Simulation summary

r2SCAN gives delta-Y2S3 a crystal cohesive energy of 5.82 eV atom⁻¹. As measured, it has a cohesive energy of 5.91 eV per atom (heats of formation). r²SCAN+rVV10 gives A15 Nb3Pb (Pm-3n) a crystal cohesive energy of 5.85 eV atom⁻¹. r2SCAN predicts that Hg2SO4 (P2/c) has a crystal cohesive energy of 3.20 eV atom⁻¹. r2SCAN gives columbite MgNb2O6 a crystal cohesive energy of 6.51 eV atom⁻¹. r²SCAN+rVV10 gives Fe2Ge3 (P-4c2) a crystal cohesive energy of 4.34 eV atom⁻¹. r2SCAN gives LaRu4Sb12 (Im-3) a crystal cohesive energy of 3.92 eV atom⁻¹. RPA gives RhGe (Pnma) (on the r2SCAN structure) a crystal cohesive energy of 5.29 eV atom⁻¹. r²SCAN+rVV10 predicts that Cs2SnP2Se6 (P21/c) has a crystal cohesive energy of 3.29 eV atom⁻¹. r2SCAN gives B20 FeGe a crystal cohesive energy of 4.16 eV atom⁻¹. r2SCAN gives GdVO4 (I41/amd) a crystal cohesive energy of 6.58 eV atom⁻¹. diffusion Monte Carlo predicts that phase II CsNO3 (r²SCAN-relaxed geometry) has a crystal cohesive energy of 3.64 eV atom⁻¹. r2SCAN gives BaMgF4 (Cmc21) a crystal cohesive energy of 5.22 eV atom⁻¹. r²SCAN+rVV10 gives phenacite (Be2SiO4) a crystal cohesive energy of 6.48 eV atom⁻¹. r²SCAN+rVV10 predicts that alpha-AgGaO2 has a crystal cohesive energy of 4.44 eV atom⁻¹. r2SCAN gives OsO4 (C2/c) a crystal cohesive energy of 4.87 eV atom⁻¹. r2SCAN gives FeB-type MnB (Pnma) a crystal cohesive energy of 5.18 eV atom⁻¹. RPA predicts that CuAl2-type FeGe2 (r²SCAN-relaxed geometry) has a crystal cohesive energy of 3.96 eV atom⁻¹. r²SCAN+rVV10 gives D8₈ Mn5Si3 a crystal cohesive energy of 4.37 eV atom⁻¹. RPA gives ReCl3 (R-3m) (r2SCAN+rVV10 optimized structure) a crystal cohesive energy of 3.57 eV atom⁻¹. When it is measured, the cohesive energy is 3.65 eV per atom (heats of formation). r2SCAN predicts that Ruddlesden–Popper Sr3Ti2O7 (I4/mmm) has a crystal cohesive energy of 6.28 eV atom⁻¹. r2SCAN predicts that hexagonal Na3Sb (P63/mmc) has a crystal cohesive energy of 2.02 eV atom⁻¹. r2SCAN predicts that rock-salt MgS has a crystal cohesive energy of 4.01 eV atom⁻¹. In experiments on MgS (Fm-3m), the cohesive energy is 739 kJ/mol (heats of formation). r2SCAN gives Sr2Bi2O5 (Pnma) a crystal cohesive energy of 4.61 eV atom⁻¹. r²SCAN+rVV10 gives Cu2NiSn (Fm-3m) a crystal cohesive energy of 4.11 eV atom⁻¹.